Simulation summary

When a Nb atom (bonded to 5 O, and to O of the surface) of intact adsorbed Nb(OEt)5 on hydroxylated α-Al2O3(0001), with 15.3 bridging OH per nm² (coverage 0.73 per nm²) is calculated with HSE06 ΔSCF on r2SCAN+rVV10 geometries (remark: its lab check passed, but had no case like this; its calibration, in a metal, may not carry over; less sure, as electrons probably drifted into a level that the hole pulls down; less sure for a transition metal in a compound), the Nb 3d5/2 binding energy (referenced to the vacuum level of the adsorbate-free surface, calibrated to one measured line) is 211.63 eV.